{"compound": "Ga5N3As2", "space_group": "C2", "method": "SCAN", "remark": "doubtful: it includes the strain energy of another functional's geometry", "E_f [eV per atom]": -0.27}
{"compound": "gold dichloride", "space_group": "Cmce", "method": "r²SCAN+D3(BJ)", "density of states within about 0.4 eV of the Fermi energy [states/eV per atom]": 0.467}